Calculated properties

## monoclinic Y<sub>3</sub>Ge<sub>2</sub>Si<sub>2</sub> (space group C2/m), (001) facet, thickness t = 6.7 Å
r2SCAN+SOC results
work function: 2.74 eV

## monoclinic ZrNbO<sub>4</sub> (space group C2/m), (001) facet, thickness t = 12.8 Å
DFT-PBEsol results
remark: doubtful: a missing or small moment may come from starting with too little spin, or none
work function: 2.48 eV

## tetragonal Ti<sub>3</sub>Fe<sub>4</sub>Ga (space group P4/mmm), (110) facet, thickness t = 4.1 Å
DFT (r2SCAN) results
remark: doubtful
work function: 4.29 eV

## tetragonal LaRhSiN (space group P4/nmm), (100) facet, thickness t = 7.9 Å
r2SCAN+SOC results
work function: 3.18 eV

## monoclinic Ca<sub>2</sub>RuRhO<sub>6</sub> (space group C2/m), (110) facet, thickness t = 5.9 Å
DFT (r2SCAN) results
remark: doubtful
work function: 4.98 eV

## tetragonal HfCoSi (space group I4/mmm), (100) facet, thickness t = 7.4 Å
DFT (r2SCAN) results
work function: 4.24 eV

## hexagonal ScAgSn (space group P6<sub>3</sub>mc), (10-10) facet, thickness t = 11.8 Å
DFT-PBEsol results
work function: 4.63 eV

## Ti5WGe2Si2 (space group Cmmm), (100) surface, 3.5 Å film
r2SCAN+SOC results
work function: 3.91 eV

## Co2Pt2Ni5 (space group C2/m), (001) surface, 10.8 Å film
HISS results
work function: 4.47 eV

## hexagonal Ca<sub>2</sub>Pd<sub>6</sub>As<sub>3</sub> (space group P-62m), (10-10) facet, thickness t = 6.3 Å
hybrid DFT (HSE06) results
work function: 3.84 eV

## cubic CuAlGe (space group F-43m), (110) facet, thickness t = 4.1 Å
DFT-PBEsol results
remark: doubtful
work function: 4.52 eV

## orthorhombic ZrRuIn (space group Cmcm), (010) facet, thickness t = 11.8 Å
DFT (r2SCAN) results
work function: 3.92 eV